Calculated properties

r²SCAN predicts that ScYN2 in P4/mmm (remark: doubtful: it includes the strain energy of another functional's geometry) has a ΔH_mix relative to ScN (Fm-3m) and YN (Fm-3m) of 91.10 meV/atom.